Calculated properties

HISS run on monoclinic HfO2 (space group P21/c), Ag on Hf's site, net spin 1 μB at charge -2 and 0 μB at charge -3 (remark: this method missed its lab check) finished: transition level above valence band (-2/-3) = 3.54 eV, transition level below conduction band (-2/-3) = 3.03 eV